DFT results

Q: What does r2SCAN meta-GGA give for Mo on Si's site in ZrSiO4 (I41/amd)?
A: The d_min(Mo–O), q = +2 is 1.74 Å, the magnitude of the Mo displacement from its lattice site for defect charge +2 is 0.00 Å, the d_min(Mo–O), q = +1 is 1.79 Å, the magnitude of the Mo displacement from its lattice site for defect charge +1 is 0.00 Å, the d_min(Mo–O), q = 0 is 1.85 Å and the magnitude of the Mo displacement from its lattice site for defect charge 0 is 0.00 Å.